HfZrTa2Si2, film with its surfaces parallel to the (100) planes, t ≈ 8 Å, outermost Ta atoms replaced with V by HSE06 → DOS near E_F (about ±0.2 eV) 0.842 states/eV per atom